Calculated properties

[r2SCAN meta-GGA] RuRh (space group P-3m1), (0001) surface, 17.1 Å film: D(E) averaged from about 0.2 eV below to about 0.2 eV above E_F = 1.035 states/eV per atom
[DFT-LDA] ZnV2N (space group R-3m): D(E) averaged from about 0.2 eV below to about 0.2 eV above E_F = 0.630 states/eV per atom, ⟨v_F⟩ = 3.017 10⁵ m/s
[r2SCAN meta-GGA] Ir2Ba(001) surface (space group P4332), 5.0 Å thin film: D(E) averaged from about 0.2 eV below to about 0.2 eV above E_F = 0.857 states/eV per atom
[HISS] Zn5Mn2(110) surface (space group C2/c), 8.6 Å thin film (remark: not the ground state): D(E) averaged from about 0.2 eV below to about 0.2 eV above E_F = 0.306 states/eV per atom, maximum site-projected spin moment = 4.486 Bohr magnetons
[HSE06 hybrid DFT] NiPtFe2(100) surface (space group I4/mmm), 5.5 Å thin film: D(E) averaged from about 0.2 eV below to about 0.2 eV above E_F = 0.300 states/eV per atom, spin polarization P close to the Fermi level = -19.44 %, maximum site-projected spin moment = 3.532 Bohr magnetons
[rev-vdW-DF2] Al5PdRh4 (space group P4/mmm): D(E) averaged from about 0.2 eV below to about 0.2 eV above E_F = 0.260 states/eV per atom
[HSE06 hybrid DFT] InAgLaSr(110) surface (space group F-43m), 8.2 Å thin film (remark: doubtful): D(E) averaged from about 0.2 eV below to about 0.2 eV above E_F = 0.619 states/eV per atom
[GGA-PBEsol] Pd7Cu4In (space group P-1), (001) surface, 13.2 Å film: D(E) averaged from about 0.2 eV below to about 0.2 eV above E_F = 0.502 states/eV per atom
[optB86b-vdW] Al3Pt2Rh(110) surface (space group P4/mmm), 6.2 Å thin film: D(E) averaged from about 0.2 eV below to about 0.2 eV above E_F = 0.455 states/eV per atom
[PBEsol+SOC] Co2RhFe3(110) surface (space group P4/mmm), 4.0 Å thin film: D(E) averaged from about 0.2 eV below to about 0.2 eV above E_F = 0.792 states/eV per atom, maximum site-projected spin moment = 2.972 Bohr magnetons, largest absolute orbital contribution to an atom's magnetic moment = 0.082 Bohr magnetons
[rMS-RPBEl] Sn2AgPdLa(100) surface (space group P4/nmm), 6.8 Å thin film: D(E) averaged from about 0.2 eV below to about 0.2 eV above E_F = 0.766 states/eV per atom
[BEEF-vdW] Cu2CaP2(100) surface (space group P4/nmm), 6.0 Å thin film: D(E) averaged from about 0.2 eV below to about 0.2 eV above E_F = 0.493 states/eV per atom
[DFT-LDA] RuPd2NiGe2 (space group P42/nmc), (001) surface, 19.1 Å film: D(E) averaged from about 0.2 eV below to about 0.2 eV above E_F = 0.918 states/eV per atom
[HSE06 hybrid DFT] CuNi5(110) surface (space group P4/mmm), 6.9 Å thin film (remark: doubtful: the cells may be in different spin or electronic states, so their differences needn't come from the stated change): D(E) averaged from about 0.2 eV below to about 0.2 eV above E_F = 0.163 states/eV per atom, spin polarization P close to the Fermi level = 15.57 %, maximum site-projected spin moment = 1.025 Bohr magnetons
[r2SCAN meta-GGA] TiPt5 (space group Cmmm), (100) surface, 9.7 Å film: D(E) averaged from about 0.2 eV below to about 0.2 eV above E_F = 0.754 states/eV per atom
[r2SCAN meta-GGA] RhRuMgSi(110) surface (space group F-43m), 12.6 Å thin film (remark: doubtful): D(E) averaged from about 0.2 eV below to about 0.2 eV above E_F = 0.475 states/eV per atom